{"formula": "scheelite-type lutetium vanadate", "sg": "I41/a", "case": "+1.5% shear strain between [001] and [100]", "xc": "r2SCAN", "average nearest-neighbour interatomic distance [Å]": 1.823, "minimum first-shell distance around V [Å]": 1.727, "largest V–ligand distance in the first coordination shell [Å]": 1.731}
{"formula": "Cu4As6N12O", "sg": "I-43m", "case": "on the lattice of Cu4P6N12O", "xc": "r2SCAN", "average nearest-neighbour interatomic distance [Å]": 1.764, "mean As-site bond distance (CN = 4) [Å]": 1.743}